Computed values

compound	symmetry	system	method	remark	E_form [eV atom⁻¹]	expt.
TiMoS2Se2	P3m1	-	DFT (PBE)	doubtful: it includes the strain energy of another functional's geometry	-0.90	-
LaPb2TaO6	Pmm2	-	RPBE	doubtful: it includes the strain energy of another functional's geometry	-2.10	-
Au2S3	Fdd2	-	DFT (PBEsol)	-	0.02	-
ordered Mg0.2Cd0.2Zn0.6Te	R3m	-	MACE-MPA-0+D3(BJ) (machine-learned potential)	-	-0.45	-
HfNiGeSi	Pm	-	PET-OMat-S (machine-learned potential)	-	-0.35	-
InGa2P2Sb	P3m1	-	WC	doubtful: it includes the strain energy of another functional's geometry	-0.12	-
Pb2TiSnO6	P4/mmm	-	DFT (PBEsol)	doubtful: it includes the strain energy of another functional's geometry	-1.89	-
CuIn	Pm-3m	-	PBE+D3(BJ)	doubtful: it includes the strain energy of another functional's geometry	0.18	-
Nb3Mo2CN4	Amm2	-	DFT (PBE)	-	-0.81	-
ordered W0.375Mo0.625N	Pmm2	Pmm2 order with 31% unlike pairs	r2SCAN+SOC	doubtful: it includes the strain energy of another functional's geometry	-0.45	-
Ruddlesden–Popper gadolinium titanium oxysulfide	-	-	PBE+U	-	-3.28	-
LaAl2TiO6	P3m1	-	DFT (PBE)	-	-2.59	-
CoCu	Pmmn	-	PET-OMat-S (machine-learned potential)	-	0.11	-
β-antimony tetroxide	C2/c	-	r2SCAN meta-GGA	-	-1.57	Sb2O4 (phase not stated): formation enthalpy -213 kcal/mol (298 K)
CdMg5S6	Cmm2	-	PET-OMat-S (machine-learned potential)	doubtful: it includes the strain energy of another functional's geometry	-0.97	-
Ni4In7Sb	R3m	-	DFT (PBE)	-	-0.14	-
NbPt3	Pm-3m	-	DFT-LDA	-	-0.55	-
PbCaHfZrO6	F-43m	-	DFT (PBEsol)	-	-2.93	-
HfMnCo	Imma	-	DFT (PBEsol)	not the ground state	-0.34	-
Ge2BiAsTe5	P3m1	-	DFT-LDA	doubtful: it includes the strain energy of another functional's geometry	-0.08	-
sodium hydroxide	R3m	-	DFT (PBEsol)	-	-1.31	NaOH (rhombic, Cmcm): formation enthalpy -425 kJ/mol (298 K)
CuBiSe2	R3m	-	DFT-LDA	-	-0.04	CuBiSe2 (phase not stated): formation enthalpy -105.9 kJ/mol (298 K, EMF)
SnCl3	P-31m	-	DFT-LDA	-	-1.08	-
ordered W0.5Mo0.5Co3	P4/mmm	-	DFT (PBE)	doubtful	-0.03	-